{"formula": "BaLaInS4", "sg": "P2_1/m", "xc": "r2SCAN+rVV10 shifted to the HSE06 gap", "refractive index at 589 nm (along b)": 2.41, "refractive index at 589 nm (at 51° from c)": 2.45, "refractive index at 589 nm (at 33° from a)": 2.49}
{"formula": "KPb2SbCl8", "sg": "P2/m", "xc": "r2SCAN shifted to the HSE06 gap+SOC", "refractive index at 589 nm (at 36° from c)": 2.14, "refractive index at 589 nm (along b)": 2.14, "refractive index at 589 nm (at 37° from a)": 2.22}
{"formula": "Rb2KNpO4", "sg": "C2/m", "xc": "r2SCAN shifted to the HSE06 gap", "refractive index at 589 nm (at 28° from a)": 1.73, "refractive index at 589 nm (at 41° from c)": 1.88, "refractive index at 589 nm (along b)": 1.96}
{"formula": "Tl3La2HoTe6", "sg": "C2/m", "xc": "r2SCAN+rVV10 shifted to the HSE06 gap", "refractive index at 589 nm (along b)": 3.37, "refractive index at 589 nm (at 20° from a)": 3.37, "refractive index at 589 nm (at 38° from c)": 3.38}
{"formula": "BiCuW2O8", "sg": "P-1", "xc": "r2SCAN shifted to the HSE06 gap+SOC", "refractive index at 589 nm (at 15° from c)": 2.39, "refractive index at 589 nm (at 11° from a)": 2.79, "refractive index at 589 nm (nearly perpendicular to the ac plane)": 3.02}
{"formula": "Rb2LaYTe4", "sg": "P2/m", "xc": "r2SCAN shifted to the HSE06 gap+SOC", "refractive index at 589 nm (perpendicular to the ab plane)": 2.57, "refractive index at 589 nm (along b)": 2.85, "refractive index at 589 nm (along a)": 2.86}
{"formula": "RbTl2CdCl5", "sg": "Immm", "xc": "r2SCAN+rVV10 shifted to the HSE06 gap", "refractive index at 589 nm (along a)": 1.89, "refractive index at 589 nm (along b)": 1.89, "refractive index at 589 nm (along c)": 1.98}
{"formula": "Ba6Bi2AsP", "sg": "P2_1/c", "xc": "r2SCAN+rVV10 shifted to the HSE06 gap", "refractive index at 589 nm (at 4° from a)": 3.80, "refractive index at 589 nm (nearly perpendicular to the ab plane)": 4.00, "refractive index at 589 nm (along b)": 4.15}
{"formula": "AmSb5O12", "sg": "R-3m", "xc": "r2SCAN shifted to the HSE06 gap", "refractive index at 589 nm (across c)": 1.92, "refractive index at 589 nm (along c)": 1.93}
{"formula": "Li2AcReN4", "sg": "Pmn2_1", "xc": "r2SCAN shifted to the HSE06 gap", "refractive index at 589 nm (along a)": 2.62, "refractive index at 589 nm (along b)": 2.54, "refractive index at 589 nm (along c)": 2.57}
{"formula": "K2ScSi4O10F", "sg": "I4/m", "xc": "r2SCAN shifted to the HSE06 gap", "refractive index at 589 nm (across c)": 1.57, "refractive index at 589 nm (along c)": 1.54}
{"formula": "Rb2IrTe3O12", "sg": "C2/m", "xc": "r2SCAN shifted to the HSE06 gap", "refractive index at 589 nm (at 19° from a)": 1.83, "refractive index at 589 nm (along b)": 1.88, "refractive index at 589 nm (at 15° from c)": 2.14}
{"formula": "BaMn2Sb2", "sg": "I4/mmm", "xc": "r2SCAN+rVV10 shifted to the HSE06 gap", "refractive index at 589 nm (across c)": 3.82, "refractive index at 589 nm (along c)": 4.71}
{"formula": "K2BiSbS4", "sg": "P2/m", "xc": "r2SCAN shifted to the HSE06 gap+SOC", "refractive index at 589 nm (perpendicular to the ab plane)": 3.05, "refractive index at 589 nm (along b)": 3.71, "refractive index at 589 nm (along a)": 3.75}
{"formula": "Mg3MnO4", "sg": "I4/mmm", "xc": "r2SCAN+U shifted to the HSE06 gap", "refractive index at 589 nm (across c)": 1.84, "refractive index at 589 nm (along c)": 1.81}
{"formula": "RbKHgO2", "sg": "I4mm", "xc": "r2SCAN shifted to the HSE06 gap", "refractive index at 589 nm (across c)": 1.70, "refractive index at 589 nm (along c)": 2.09}